r2SCAN+rVV10 run on wurtzite GaN with P on 2.08% of the anion sites, stress-free, Ga48PN47 cell finished: average effective coordination number of Ga = 4.0, mean Ga bond length = 1.950 angstrom, average effective coordination number of N = 4.0, mean N bond length = 1.948 angstrom, average effective coordination number of P = 4.0, mean P bond length = 2.203 angstrom
r2SCAN+rVV10 run on wurtzite GaN with Zn on 8.33% of the cation sites and Zr on 8.33% of the cation sites, (0001) film at +2% biaxial strain, one quasi-random Ga40Zn4Zr4N48 cell finished: average effective coordination number of Ga = 4.0, mean Ga bond length = 1.967 angstrom, average effective coordination number of Zn = 4.0, mean Zn bond length = 2.059 angstrom, average effective coordination number of Zr = 4.0, mean Zr bond length = 2.076 angstrom